DFT results

KHBr2 (I4/mcm) by BEEF-vdW → V/N 30.0 Å3/atom
Li2BaGeSTeSe2 (Cm) by HSEsol → calculated minimum direct band gap 1.888 eV
monoclinic Mg6Cd2Zn4Te3Se9 (Pm) by DFT-PBEsol → effective mass of electrons 0.11 m_e
triclinic InCrBF6 (P1), spins up-up-down by LDA+U → maximum local spin moment 3.779 Bohr magnetons, ΔE relative to the FM-initialised state 0.059 meV per Cr atom
MoAu2 (Cmcm) by EAM (force field) → V/N 17.3 Å3/atom
CrNi6Sb (P4/mmm), -1.6% uniaxial strain along [110] by PBEsol+DMFT → largest paramagnetic-state d-shell local moment at long times 2.448 Bohr magnetons, largest unscreened (instantaneous) d-shell local moment 3.013 Bohr magnetons
orthorhombic ordered GaSb0.5As0.5 (Pmn21) by PBEsol+D3 (remark: doubtful: it includes the strain energy of another functional's geometry) → total energy with respect to the Cmmm-ordered phase 8.064 meV per atom
hexagonal chromium dinitride (P63/mmc) by mBEEF → V/N 7.8 Å3/atom
rhombohedral Cu4Sn (R-3m) by DFT-PBEsol → formation energy per atom 0.28 eV atom⁻¹
orthorhombic PbAg2GeO4 (I222) by DFT (r2SCAN) → hole conductivity effective mass (directional harmonic mean) 0.920 m_e, median energy of optical transitions 5.515 eV
rhombohedral PdPt6 (R-3m) by PET-OMat-S (machine-learned potential) → formation energy per atom 0.06 eV atom⁻¹
triclinic C10H6N2O4 (P-1), at 1.5 GPa by rVV10 (remark: without LO-TO splitting) → ω_max(Γ) 3210 cm^-1